Calculated properties

interstitial Sn solute atom in amorphous Si:H with c_H = 10 at.%, Fermi level in the centre of the gap by DD-PBE0 on r2SCAN geometries (remark: not checked against measurements; a learned potential made the glass; no lower charge was tried) → energetically favored charge state 0.00 e